Computed values

Q: What does DFT-LDA give for In3PAsSb (space group Pm) (+1% biaxial strain in the (001) plane)?
A: The E_strain is 2.074 meV per atom and the average in-plane normal stress (+ tensile, − compressive) is 1.139 GPa.

Q: What does r2SCAN meta-GGA give for ordered Cd₀.₇₅Hg₀.₂₅S₀.₅Se₀.₅ (space group R3m) (+1.6% biaxial strain in the (11-20) plane)?
A: The E_strain is 3.288 meV per atom and the average in-plane normal stress (+ tensile, − compressive) is 1.314 GPa.

Q: What does DFT (PBEsol) give for AuSi₂ (space group Pbca) (+1.5% shear strain between [100] and [001])?
A: The E_strain is 0.613 meV per atom and the shear stress σ_s is 0.763 GPa.

Q: What does TPSSh give for CaSb (space group P63/mmc) (+1.5% biaxial strain in the (0001) plane) (remark: doubtful)?
A: The E_strain is 2.974 meV per atom.

Q: What does PET-MAD-S 1.6 (machine-learned potential) give for chalcopyrite-type CuPN₂ (+1.2% biaxial strain in the (001) plane)?
A: The E_strain is 1.901 meV per atom and the average in-plane normal stress (+ tensile, − compressive) is 2.652 GPa.

Q: What does EAM (force field) give for alpha-Fe (-2.4% uniaxial strain along [111], other dimensions held)?
A: The E_strain is 7.030 meV per atom and the axial stress under uniaxial loading (tensile positive) is -8.083 GPa.

Task: estimate the GFN1-xTB (tight binding) result for Pb₃CdTe₄ (space group R-3m) (-1.2% biaxial strain in the (0001) plane).
Answer: E_strain 1.899 meV per atom and average in-plane normal stress (+ tensile, − compressive) -0.835 GPa

Task: estimate the DFT (PBEsol) result for HgTe (space group F-43m) (-3% biaxial strain in the (110) plane, other dimensions held).
Answer: E_strain 19.93 meV per atom and average in-plane normal stress (+ tensile, − compressive) -3.295 GPa

Q: What does r2SCAN meta-GGA give for Hf₄CoP (space group P4/mcc) (-2.25% uniaxial strain along [001], other dimensions held) (remark: doubtful)?
A: The E_strain is 6.952 meV per atom.

Q: What does PET-MAD-S 1.6+D3(BJ) (machine-learned potential) give for Ba₃As₂S₈ (space group P-3m1) (+1.5% biaxial strain in the (0001) plane, other dimensions held)?
A: The E_strain is 2.997 meV per atom and the average in-plane normal stress (+ tensile, − compressive) is 1.141 GPa.

Task: estimate the MACE-MPA-0 (machine-learned potential) result for MoFe₄Au (space group F-43m) (-1% biaxial strain in the (001) plane).
Answer: E_strain 2.447 meV per atom and average in-plane normal stress (+ tensile, − compressive) -3.140 GPa

Task: estimate the r2SCAN meta-GGA result for CsCuBr₃ (space group I4/mmm) (+1.6% uniaxial strain along [001]).
Answer: E_strain 0.527 meV per atom and axial stress under uniaxial loading (tensile positive) 0.372 GPa

Q: What does MACE-MPA-0 (machine-learned potential) give for Hf5Mn4Cu (space group P4/mmm) (+2.4% uniaxial strain along [110], other dimensions held)?
A: The E_strain is 5.951 meV per atom and the axial stress under uniaxial loading (tensile positive) is 4.827 GPa.

Q: What does r2SCAN meta-GGA give for LuNbSe4 (space group C2/c) (-0.5% biaxial strain in the (001) plane)?
A: The E_strain is 0.469 meV per atom and the average in-plane normal stress (+ tensile, − compressive) is -0.484 GPa.

Q: What does Stillinger-Weber (force field) give for ordered Cd₀.₂₅Hg₀.₇₅S (space group R3m) (-1.2% uniaxial strain along [11-20])?
A: The E_strain is 0.885 meV per atom and the axial stress under uniaxial loading (tensile positive) is -0.948 GPa.

Task: estimate the r2SCAN meta-GGA result for ScZnGaO₄ (space group R3m) (+2.4% biaxial strain in the (0001) plane, other dimensions held).
Answer: E_strain 16.00 meV per atom and average in-plane normal stress (+ tensile, − compressive) 9.154 GPa

Q: What does r2SCAN meta-GGA give for Ga₆P₂AsSb₃ (space group P3m1) (+2% biaxial strain in the (0001) plane, other dimensions held)?
A: The E_strain is 8.875 meV per atom and the average in-plane normal stress (+ tensile, − compressive) is 2.867 GPa.

Q: What does PET-OMat-S (machine-learned potential) give for Pt₂Al (space group Pnma) (+0.5% biaxial strain in the (100) plane)?
A: The E_strain is 0.720 meV per atom and the average in-plane normal stress (+ tensile, − compressive) is 1.532 GPa.

Task: estimate the HSE06 hybrid DFT result for Cu₅Zn₄In (space group P4/mmm) (+1.6% uniaxial strain along [110]) (remark: doubtful).
Answer: E_strain 1.255 meV per atom

Task: estimate the DFT (PBEsol) result for Sr₃HfTiO₇ (space group I4mm) (+2.25% biaxial strain in the (110) plane).
Answer: E_strain 11.10 meV per atom and average in-plane normal stress (+ tensile, − compressive) 5.713 GPa

Task: estimate the r2SCAN meta-GGA result for CaZrSeO₆ (space group P312) (-1.6% biaxial strain in the (11-20) plane).
Answer: E_strain 4.021 meV per atom and average in-plane normal stress (+ tensile, − compressive) -2.840 GPa

Task: estimate the PET-OMAD-S (machine-learned potential) result for LiIn₅S₄Se₄ (space group P-42m) (+2% uniaxial strain along [110]).
Answer: E_strain 1.773 meV per atom and axial stress under uniaxial loading (tensile positive) 1.076 GPa

Q: What does PET-MAD-S 1.6 (machine-learned potential) give for Gd2S3-type Y2O3 (space group Pnma) (-0.8% biaxial strain in the (001) plane)?
A: The E_strain is 1.545 meV per atom and the average in-plane normal stress (+ tensile, − compressive) is -2.444 GPa.

Q: What does PET-OMAD-S (machine-learned potential) give for γ-Ge₃N₄ (-0.8% biaxial strain in the (110) plane)?
A: The E_strain is 2.065 meV per atom and the average in-plane normal stress (+ tensile, − compressive) is -4.240 GPa.

Q: What does DFT (PBEsol) give for LaPtSbO₆ (space group P312) (-2.4% biaxial strain in the (10-10) plane)?
A: The E_strain is 9.476 meV per atom and the average in-plane normal stress (+ tensile, − compressive) is -4.552 GPa.

Q: What does r2SCAN+D3(BJ) give for Bi3SbSe2Te4 (space group Pm) (+1% biaxial strain in the (010) plane)?
A: The E_strain is 1.182 meV per atom and the average in-plane normal stress (+ tensile, − compressive) is 0.584 GPa.

Task: estimate the PET-OMat-S (machine-learned potential) result for NaCdI₃ (space group R-3) (+2% biaxial strain in the (0001) plane).
Answer: E_strain 2.699 meV per atom and average in-plane normal stress (+ tensile, − compressive) 0.566 GPa

Task: estimate the GFN1-xTB (tight binding) result for hcp Cu (space group P63/mmc) (+1.5% biaxial strain in the (0001) plane).
Answer: E_strain 1.761 meV per atom and average in-plane normal stress (+ tensile, − compressive) 1.515 GPa

Q: What does r2SCAN+D3(BJ) give for Sb₄Se₃ (space group R-3m) (+3% biaxial strain in the (0001) plane, other dimensions held)?
A: The E_strain is 17.48 meV per atom and the average in-plane normal stress (+ tensile, − compressive) is 3.131 GPa.

Task: estimate the EAM (force field) result for Ti₅Co₄Al (space group P4/mmm) (-2% biaxial strain in the (110) plane) (remark: doubtful: it relaxed to a cell whose proportions differ from the given one's by over 8%).
Answer: E_strain 6.684 meV per atom and average in-plane normal stress (+ tensile, − compressive) -3.758 GPa

Q: What does MACE-MPA-0 (machine-learned potential) give for WMn₂B₄ (space group Immm) (+1.5% biaxial strain in the (010) plane)?
A: The E_strain is 6.749 meV per atom and the average in-plane normal stress (+ tensile, − compressive) is 8.466 GPa.

Q: What does MACE-MPA-0 (machine-learned potential) give for Sc2Pd3Ag (space group P4mm) (+2% biaxial strain in the (001) plane, other dimensions held)?
A: The E_strain is 8.703 meV per atom and the average in-plane normal stress (+ tensile, − compressive) is 3.788 GPa.